Simulation summary

formula  symmetry  functional  remark  formation energy per atom [eV atom⁻¹]  experiment
SnSTe  F-43m  LDA  doubtful: it includes the strain energy of another functional's geometry  -0.27  -
monoclinic Ca6S2Se3  C2/m, monoclinic  HSE06  -  -2.01  -
rhombohedral BaBi2O4  R-3m, rhombohedral  SevenNet-0+D3(BJ) (machine-learned potential)  -  -1.74  -
tetragonal GeMgS4Tl2  I-42m, tetragonal  r2SCAN  -  -0.79  -
AlSiSe  R-3m  r2SCAN+rVV10  -  -0.57  -
cubic Bi3Nb4Rh4Sb  P-43m, cubic  r2SCAN+rVV10  -  -0.20  -
monoclinic Al2GaO7P  Cm, monoclinic  SevenNet-0 (machine-learned potential)  -  -2.56  -
tetragonal NbRu5Si4  P4/mmm, tetragonal  HSE06  -  -0.77  -
orthorhombic Cd2HgSe4Zn  Amm2, orthorhombic  PET-OMAD-S (machine-learned potential)  -  -0.48  -
antiperovskite La3InO  Pm-3m  r2SCAN+D4  -  -1.62  -
monoclinic Ag4BaS4Sr  C2/m, monoclinic  PBEsol  -  -0.92  -
cubic CoCrSiTi  F-43m, cubic  PBEsol  -  -0.47  -
Ta2Ti2C3  R3m  optPBE-vdW  -  -0.72  -
wolframite-type magnesium tungsten oxide  -  LDA  -  -2.80  formation enthalpy = -345.2 kcal/mol, or -2.495 eV/atom (298 K)
Ni2In-type strontium difluoride  -  PBEsol  -  -3.81  SrF2 (Fm-3m): formation enthalpy = -1215 kJ/mol (298 K)
BeHg4Se5  I-4  r2SCAN+SOC  -  -0.39  -
orthorhombic Al8FeRu3  Immm, orthorhombic  LDA  -  -0.59  -
Ca2AuCu  Fm-3m  SevenNet-l3i5 (machine-learned potential)  -  -0.45  -
tetragonal AsNbSc  P4/nmm, tetragonal  PBEsol  -  -0.92  -
rhombohedral Al2CuNi  R3m, rhombohedral  PET-OMat-S (machine-learned potential)  -  -0.29  -
rhombohedral Co4ZnZr3  R-3m, rhombohedral  BEEF-vdW  doubtful: it includes the strain energy of another functional's geometry  -0.30  -
monoclinic Ca5MgSe6  Cm, monoclinic  MACE-MPA-0 (machine-learned potential)  -  -1.68  -
BaMgSiSn2  I-4m2  PBEsol  -  -0.32  -
hexagonal CsRbS4Y2  P-6m2, hexagonal  r2SCAN  -  -2.18  -
SrNiAgZn  R3m  MACE-MPA-0 (machine-learned potential)  -  -0.17  -
tetragonal BaCa2Mg  P4/mmm, tetragonal  HSE06  -  0.00  -
Ge7Si5C2  R3m  SevenNet-l3i5 (machine-learned potential)  -  0.32  -
tetragonal AlGaPbS4  P4/nbm, tetragonal  LDA  doubtful: it includes the strain energy of another functional's geometry  -0.88  -
tetragonal Al2SSi  I-42d, tetragonal  HSE06  doubtful: it includes the strain energy of another functional's geometry  -0.42  -
MgZnSSe  Pmm2  PET-OMat-S (machine-learned potential)  -  -1.03  -
tetragonal Ga3Ir4Zn  P4/mmm, tetragonal  HSE06  -  -0.57  -
tetragonal Mg2N4SiSn  I-4, tetragonal  LDA  -  -1.02  -